{"formula": "gaseous GeBr3", "case": "name: tribromogermyl radical", "xc": "ωB97M-V//ωB97X-D3(BJ)", "Br 4p contribution to the hole orbital after ionisation without geometry relaxation [%]": 52, "Ge 4p contribution to the hole orbital after ionisation without geometry relaxation [%]": 24, "Ge 4s contribution to the hole orbital after ionisation without geometry relaxation [%]": 21, "r_rms of the orbital vacated on vertical ionisation [Å]": 2.2}
{"formula": "the aqueous cleavage of the Si-F bond of SiH2(SiH3)-F (a cluster model of silicon after a halogen's etch) by water", "case": "3 further explicit waters, in pure water, associative path", "xc": "ωB97M-V/SMD//B3LYP-D4", "remark": "this method missed its lab check", "ΔG‡(25 °C, largest rise from reactants or any earlier minimum) [kJ/mol]": 66.5, "per-bond log10 TST rate (rate in s⁻¹) in water alone at T = 25 °C": 1.1}
{"formula": "O-adsorbed TiN(100) (θ = 16.8 O/nm², initially adsorbate-free surface)", "case": "0.71 nm² cell", "xc": "r²SCAN+rVV10", "remark": "a rebuilt layer, which a real surface needn't reach; the slab may be too thin", "initial mean Bader charge of surface Ti later bonded to 1 added O [e]": 1.78, "mean Bader charge of surface Ti bonded to 1 added O, after modification [e]": 1.99, "average backbond length to N before the modification for surface Ti bound to 1 of the added O (intact backbonds only) [Å]": 2.111, "mean bond distance from surface Ti carrying 1 added O to its back-bonded N neighbours, intact bonds, after modification [Å]": 2.124}
{"formula": "H-covered 4H-SiC(0001) with bilayer steps, apart from the reacting sites", "case": "reaction SiCl2(g) + CH3* → CH2(SiHCl2)* (insertion in a surface bond) at a surface C atom at a step's edge, a neighbouring C bears H, 2.62 nm² cell", "xc": "RPBE//r²SCAN+rVV10", "remark": "not checked against measurements", "E_ads before reaction (negative = bound) [eV]": 0.09, "reaction energy relative to the separated reactants [eV]": -0.72}
{"formula": "structurally rearranged OH-functionalized amorphous InGaZnO4 surface following OH-to-Br ligand exchange at 6.9 nm⁻²", "case": "reaction OH(surface) + 1/2 Br2(g) → Br(surface) + 1/2 O2(g) + 1/2 H2(g), 1.16 nm² cell", "xc": "RPBE//r²SCAN+rVV10", "remark": "not checked against measurements; a rebuilt layer, which a real surface needn't reach; one patch of a glass that a learned potential made", "ΔEr averaged over coverage from 0 to this value [eV]": 1.49}
{"formula": "indium zinc oxide (amorphous, 1 In per 1 Zn)", "case": "In atom (with a share of the trapped electrons; neighbours O at 2.08, 2.14 and 2.23 Å; nearest metal In at 2.83 Å; 1.76 Å from the defect) at an O vacancy (charge 0; the missing O was bonded to 3 In; nearest metals In at 1.8 Å, In at 1.9 Å, In at 2.7 Å, Zn at 3.0 Å and Zn at 3.3 Å)", "xc": "LAK ΔSCF on r²SCAN geometries", "remark": "not checked against measurements; a learned potential made the glass", "In 3d binding energy relative to the average for indium in the defect-free film [eV]": 0.06}
{"formula": "dehydrated a-SiO2 surface carrying free OH groups (1.4 per nm²) alongside strained, exposed Si atoms", "case": "C atom (in CH3O; bonded to 3 H and O) of reacted SiPh(OMe)3 (split into C8H11O2Si (on O) and CH3O (on Si)), coverage 0.69 per nm²", "xc": "r²SCAN+rVV10", "remark": "one small patch, and a learned potential made the glass; the surface is metastable, as it has a lower form; other products may be lower", "internuclear distance of the carbon-hydrogen bond [Å]": 1.09, "internuclear distance of the carbon-oxygen bond [Å]": 1.43, "z coordinate relative to the highest non-hydrogen atom of the slab without adsorbate [Å]": 1.1}
{"formula": "the reaction CH3C(CH2)NC(CH3)NC(CH2)CH3* → CH3C(CH2)NC(CH3)NC(CH2)CH2* + H* on Ni-terminated δ-Ni2Si(100) (axes b < a < c)", "xc": "RPBE//rev-vdW-DF2", "remark": "not checked against measurements", "ΔE_rxn (species adsorbed separately) [eV]": 0.41}